According to r²SCAN+rVV10, Na1 Sn1 Te2 (R$\bar{3}$m) has a ΔE$_{f}$ of -0.6 eV/atom. According to r²SCAN, ZrWCo (Imma) has a ΔE$_{f}$ of -0.1 eV/atom. According to r²SCAN+rVV10, In4O6F (P-43m) has a ΔE$_{f}$ of -1.6 eV/atom. At the r²SCAN level, Al1 Ga1 Rb2 Sn4 (Cc) shows a ΔE$_{f}$ of -0.2 eV/atom. At the r²SCAN level, Hf1 N6 Sc1 Zn6 (P$\bar{3}$m1) shows a ΔE$_{f}$ of -0.5 eV/atom. According to GGA-PBEsol, Ag4 Au1 Sr1 (P$\bar{6}$m2) has a ΔE$_{f}$ of -0.3 eV/atom. According to r²SCAN, Al1 Sc2 Si2 (Immm) has a ΔE$_{f}$ of -0.7 eV/atom. At the r²SCAN level, Cu1 Ga1 Mo2 O8 W1 (Cmc2$_{1}$) shows a ΔE$_{f}$ of -1.9 eV/atom.